Computed values

When LiCeOTe (P4/nmm) is calculated with DFT-r2SCAN, the volume is 21 Å³/atom.